Calculated properties

Task: estimate the r2SCAN+rVV10 result for the etch step *Al + *OH + HF(g) + HF(g) → *Al-F + HF(g) + H2O(g) (HF turning OH into H2O, with a second HF as the proton's relay) on hydroxylated α-Al$_2$O$_3$(1$\bar{1}$02) with 4.1 μ1-OH and 4.1 μ-OH per nm² (simulation box with 1.22 nm² in-plane area) (remark: the saddle covers only a later part of the step; charges from the smooth valence density).
Answer: Bader charge of the reacting Al atom at the transition state 2.51 e and Bader charge of the reacting O atom at the transition state -1.39 e